DFT results

* SrHgO2 [P63/mmc], on the lattice of CaHgO2: rVV10 calculated electronic band gap 2.4 eV